First-principles data

WMoCGe (P3m1) by DFT (LDA) -> near-Fermi-level density of states (DOS, window half-width ≈ 0.2 eV) 0.359 states/eV per atom, average Fermi velocity 4.621 10⁵ m/s
TaTiMo (P3m1), cell parameters taken from TaWMo by optB88-vdW -> near-Fermi-level density of states (DOS, window half-width ≈ 0.2 eV) 1.187 states/eV per atom
AgCuRu (P3m1), on the lattice of AgCuAl by WC -> near-Fermi-level density of states (DOS, window half-width ≈ 0.2 eV) 1.047 states/eV per atom, average Fermi velocity 3.669 10⁵ m/s
Li2RhAl (F-43m) by DFT (LDA) -> near-Fermi-level density of states (DOS, window half-width ≈ 0.2 eV) 0.322 states/eV per atom, average Fermi velocity 7.940 10⁵ m/s